We ran ωB97M-V//ωB97X-D3(BJ) on gaseous Ru(CO)4(CNMe) (name: tetracarbonyl(methyl isocyanide)ruthenium) (remark: not checked against measurements) and found that its VIE is 7.65 eV, its adiabatic IE is 6.64 eV, its adiabatic electron affinity (anion is a weakly bound complex of fragments) is 0.54 eV and its vertical detachment energy (VDE) of the anion as a loosely bound fragment complex is 2.71 eV.

We ran r²SCAN + Landauer transport on asymmetric CSL boundary of fcc Cu with an N interstitial, Σ75, 52.2°, (3 -4 0)/(2 -11 10) (rank 2 among 90 sites, lowest MLIP energy first, solute density 1.04 nm⁻²) (remark: this method missed its lab check on pure metals' clean boundaries; may depend on the cell's size) and found that its impurity-induced excess boundary resistance (resistance × area) is 0.109 fΩ m², its AR is 0.304 fΩ m², its mean probability of electron backscattering at the interface is 26.2 % and its area-normalised Landauer conductance, G/A is 0.8616 ×10¹⁵ S/m².

We ran r²SCAN-D4//ωB97X-D3(BJ) on the gas-phase ion-pair formation e⁻ + SiMe3(tBu) → SiMe3⁻ + tBu⁺ + e⁻ (remark: not checked against measurements) and found that its 0 K thermochemical threshold energy is 9.20 eV.

We ran r2SCAN meta-GGA on wurtzite AlN with Mg on 8.33% of the cation sites and O on 8.33% of the anion sites (zero pressure, one Al44Mg4N44O4 SQS) and found that its static dielectric constant perpendicular to c at fixed strain is 7.67 and its ε∥(0) for E ∥ c at fixed strain is 9.28.

When a vacant O lattice site in monoclinic Ga2O3 (3-fold O site with 2 tetrahedral Ga neighbors, q = +2) is calculated with r2SCAN meta-GGA (remark: a lower structure may have been missed; this charge state may not be the stable one), the distance of the nearest gallium neighbor from the vacancy center is 2.16 angstrom and the distance of the 2nd to 3rd closest Ga atoms from the vacancy site is 2.63 angstrom.

When an In atom (bonded to 6 O; 2.37 Å from the defect) at an O vacancy (charge +2; the missing O was bonded to 4 In; nearest metals In at 2.4 Å, In at 2.4 Å, In at 2.5 Å, In at 2.7 Å and Zn at 3.0 Å) in amorphous oxide of In and Zn in the atomic ratio 1:2 is calculated with LAK on r²SCAN geometries (remark: such values missed their lab check, which had only other elements; a learned potential made the glass; the structure isn't a minimum in HSE06), the ¹¹⁵In NMR quadrupolar coupling parameter C_Q is 133 MHz.

We ran r²SCAN+rVV10//rev-vdW-DF2 on CH3CH(CH2)CH3/Al3Ta(110) adlayer system with Al termination (slab cell with a surface area of 1.4 nm²) (remark: not checked against measurements) and found that its E_form per adsorbate (mean, 0.7 nm⁻², reference states CH4(g), H2(g)) is 2.48 eV, its E_form per adsorbate (mean, 1.4 nm⁻², reference states CH4(g), H2(g)) is 2.41 eV, its E_form per adsorbate (mean, 2.2 nm⁻², reference states CH4(g), H2(g)) is 2.45 eV, its E_form per adsorbate (mean, 2.9 nm⁻², reference states CH4(g), H2(g)) is 2.44 eV, its E_form per adsorbate (mean, 3.6 nm⁻², reference states CH4(g), H2(g)) is 2.46 eV and its E_form per adsorbate (mean, 4.3 nm⁻², reference states CH4(g), H2(g)) is 2.52 eV.

We ran rev-vdW-DF2 on *SiHF2 → *SiF2 + *H over Mo(111) (remark: not checked against measurements) and found that its reaction energy for separately adsorbed reactants and products is -0.12 eV.

We ran r2SCAN meta-GGA on an O atom (bonded to 1 In, 1 Ga and 1 Zn; 3.16 Å from the defect) at an O vacancy (charge +2; the missing O was bonded to 2 Ga and 2 Zn; nearest metals Ga at 2.1 Å, Zn at 2.2 Å, Zn at 2.3 Å, Ga at 2.3 Å and In at 3.4 Å) in amorphous InGaZnO4 (cooled at 3 K/ps) (remark: such values missed their lab check; a learned potential made the glass) and found that its ¹⁷O C_Q is 4.90 MHz and its electric-field-gradient (EFG) asymmetry η is 0.60.

We ran r²SCAN + Boltzmann transport with a constant mean free path on Al8Mo3 (C2/m, no. 12) (relaxed using the r2SCAN functional, b the shortest axis and c the longest) (remark: not checked against measurements; its Fermi surface is small, so slight doping could change this greatly; it has a gap, or nearly one, in some functional, so may be no metal) and found that its three-axis-averaged transverse orbital Δρ/ρ(0) at Bℓ = 100 T nm (ℓ the mean free path) is 3.8 %, its three-axis-averaged transverse orbital Δρ/ρ(0) at Bℓ = 1000 T nm (ℓ the mean free path) is 190 %, its longitudinal orbital magnetoresistance Δρ/ρ at Bℓ = 100 T nm, averaged over three axes is 0.66 % and its longitudinal orbital magnetoresistance Δρ/ρ at Bℓ = 1000 T nm, averaged over three axes is 5.2 %.

We ran transition-state theory on r²SCAN+rVV10 (no better than guessing on published processes) on the initial uptake of bis(2,4-dimethylpentadienyl)ruthenium with no inhibitor on Mo native oxide (a-MoO3 model, OH density 4.1 nm⁻²) versus a-SiO2 (OH density 4.1 nm⁻²) (precursor supplied at 10 Pa) (remark: this method missed its lab check on sticking probabilities; first steps on ideal surfaces, not a film's selectivity; one patch of a glass that a learned potential made; the limits are for a further step that takes 1 s or no time; the slab has a lower form; this approach missed its lab check on selectivity; uptake on SiO2 is rough; uptake on oxidised Mo is rough) and found that its lower limit of log10(uptake rate on oxidized Mo / uptake rate on SiO2) at 150 °C is -0.1 and its log10(rox-Mo/r_SiO2) upper bound (150 °C) is 9.6.

We ran LDA on r²SCAN+rVV10 geometries on a ferroelectric Pca2_1 Hf0.5Zr0.5O2(001) film sandwiched between Ti-terminated TiN(111) electrodes under short-circuit conditions (8 cation planes thick, ordered alloy, rock-salt TiN strained to fit the film, abrupt single-domain model, polarization counted from cubic fluorite, with 1 O added for each outermost cation at its top interface) (remark: not checked against measurements; a band edge is near the Fermi level in r2SCAN+rVV10, so carriers may spill into the film; such voltages were far off in lab checks, mostly with the wrong sign) and found that its built-in voltage (ΦBn,top − ΦBn,bottom)/q at D = 0 is 0.28 V.

When the reaction Al(CH3CH(CH2)CH3)2* + RhCl(PF3)2* → Al(CH3CH(CH2)CH3)2Cl* + Rh(PF3)2* on Al/Rh-terminated RhAl(110) is calculated with harmonic transition-state theory on RPBE//rev-vdW-DF2 (remark: an adsorbate has partly split; no saddle, as the path falls straight to the products), the log10 of the reverse reaction rate per site in s⁻¹ at unit coverages and 300 °C is 5.8.

We ran r²SCAN+rVV10 on the reaction C2H4(g) → C2H4* (addition to dangling bonds; one C atom bonds to each site) at the two atoms of one dimer (bare Ge and bare Ge) on clean Ge(001)-2×1 (2.56 nm² cell) and found that its distance between C and Ge at the transition state, the shorter of two bonds the reaction forms is 2.19 angstrom, its TS bond distance C-Ge, longer of the two bonds formed in the reaction is 2.79 angstrom and its lower bound on the imaginary frequency of the transition state is 156 cm-1.

We ran rev-vdW-DF2 on Nb5 cluster adsorbed on monolayer MoS2 (lowest-lying isomer found, unreacted with the support) (remark: the same calculation in r2SCAN+rVV10 missed its lab check; rests on an intact structure that is metastable against reacting with the surface; the program warned about an electronic state) and found that its per-atom atomization energy of the supported cluster, to free atoms and the bare surface is 5.12 eV.

When a scandium atom occupying a gallium lattice site in zinc-blende GaAs (F-43m, no. 216) (with 1 × 10²⁰ cm⁻³ of charge-neutral defects) is calculated with r²SCAN + T-matrix and Boltzmann transport (remark: this method missed its lab check), the avg. phonon-defect relaxation rate 1/τ_def (f = 0.5 THz) is 0.076 ns⁻¹, the avg. phonon-defect relaxation rate 1/τ_def (f = 1 THz) is 1.6 ns⁻¹, the avg. phonon-defect relaxation rate 1/τ_def (f = 1.5 THz) is 17 ns⁻¹, the avg. phonon-defect relaxation rate 1/τ_def (f = 2 THz) is 83 ns⁻¹, the avg. phonon-defect relaxation rate 1/τ_def (f = 3 THz) is 34 ns⁻¹ and the avg. phonon-defect relaxation rate 1/τ_def (f = 4 THz) is 3.2 ns⁻¹.

When the reaction Si-C + H2O → Si-OH + H-C of one molecule with one Si-C bond in Si40C44H60 model of a-SiC:H at 42 at% H (cleavage of one 1.92 Å bond chosen for a low-lying transition state, between an attacked Si bonded to 1 H and 3 C and a leaving C bonded to 4 Si at 82°, 110° and 130° to the cleaved bond) is calculated with PBE0-D3(BJ) on r²SCAN+rVV10 geometries (remark: the same calculation in r2SCAN+rVV10 missed its lab check on reaction energies; the glass is a bond-switching model), the energy of reaction from the separated gas molecule and glass, negative when energetically favored is -1.16 eV.

We ran r²SCAN+rVV10 on the etch step *AlF2 + *F → AlF3(g) (the Al is an adatom, and takes F from the terrace) on Al(111) with its terrace covered by 8.2 F per nm² (1.10 nm² slab cell) (remark: other bonds change too; the saddle may be that of another motion) and found that its ΔZPE‡ (relative to the start of the reaction path) is 0.00 eV.

We ran HSE06 on r²SCAN geometries on an In atom (bonded to 5 O; 3.45 Å from the defect) at interstitial H (charge -1; as H on metal; nearest metals Zn at 1.6 Å, Zn at 1.7 Å, In at 2.7 Å, In at 3.4 Å and Ga at 3.6 Å) in amorphous In-Ga-Zn-O (In:Ga:Zn = 5:1:6) (remark: such values missed their lab check, which had only other elements; a learned potential made the glass; usually not the lowest form at this charge; includes a lasting rearrangement of the glass) and found that its ¹¹⁵In NMR quadrupolar coupling parameter C_Q is 385 MHz.

When the gas-phase reaction SnMe3(NHMe) → SnMe3 + NHMe is calculated with a collision-limit estimate on r²SCAN-D4//PBE0-D3(BJ) (remark: not checked against measurements), the upper-bound log10 k(p→∞) at 200 °C, with k in s⁻¹ is -10.4, the upper-bound log10 k(p→∞) at 300 °C, with k in s⁻¹ is -5.4 and the upper-bound log10 k(p→∞) at 400 °C, with k in s⁻¹ is -1.8.

When Si–Si oxidation by HO2⁻(aq) in silicon modeled as the Si(OH)3-SiH3 cluster (explicit solvation by 2 extra waters, 1 molar etchant, oxidation in more than one elementary step) is calculated with LC-ωPBE-D3(BJ)/SMD//B3LYP-D4 (remark: this method missed its lab check), the Gibbs free energy of the reactant complex relative to the separated reactants at 25 °C is -3.5 kJ mol⁻¹, the ΔG of TS1 for Si-O bond formation at 25 °C with respect to the separate reactants is 20.4 kJ mol⁻¹, the G_rel of the intermediate (adduct, 25 °C, separated reactants as reference) is 13.4 kJ mol⁻¹, the second transition-state free energy at 25 °C for silicon–oxygen bond formation with hydrogen transfer and cleavage of the Si–Si and O–O bonds, referenced to infinitely separated reactants is 48.9 kJ mol⁻¹ and the Gibbs free energy change from the separated reactants to the product complex at 25 °C is -541.3 kJ mol⁻¹.

We ran optB88-vdW//rev-vdW-DF2 on the reaction MoF3* → MoF2* + F* on Si-terminated tetragonal MoSi2(112) (remark: the same calculation in rev-vdW-DF2 missed its lab check; further bonds break past the saddle) and found that its forward activation barrier from the adsorbed reactant is 0.04 eV.

When silver diffusing by the vacancy mechanism in RuAl (Pm-3m, no. 221) (on the Ru sublattice, in a pair with one Ru vacancy) is calculated with optB86b-vdW on r²SCAN geometries (remark: not checked against measurements), the vacancy–solute binding energy, positive for attraction is 0.19 eV.

We ran binary-encounter-Bethe (BEB) theory on Hartree-Fock orbitals with an ωB97M-V threshold on gaseous Zn(iPr) (name: isopropylzinc) (remark: not checked against measurements) and found that its σ_max (total electron-impact ionization) is 11.6 Å² and its peak position of the electron-impact ionization cross section is 71 eV.